DFT results

crystal; case; functional; remark; Gibbs free energy of association of the separated reactants into the reactant complex at 25 °C [kJ/mol]; Gibbs free energy of the first intermediate (adduct) relative to the separated reactants at 25 °C [kJ/mol]; ΔG of TS2 vs. separated reactants (H transfer, 25 °C) [kJ/mol]; G(INT2, adduct) − G(separated reactants) at 25 °C [kJ/mol]; ΔG(separated reactants → adduct IM3) at 25 °C [kJ/mol]; Gibbs free energy change at 25 °C from the isolated reactants to the third transition state (transfer of hydrogen) [kJ/mol]
acid hydrolysis of the Si–O bond in the SiO2 cluster model Si(OSiH3)F2-OSiH3 by aqueous H3O⁺; 1 additional explicit water molecule(s), etchant 1 mol/L, associative pathway; ωB97M-V/SMD//B3LYP-D4; "this method missed its lab check; with so few waters the separated reactants lie too high, so the etchant seems too reactive"; 40.1; 83.6; 105.3; 87.8; 88.5; 100.1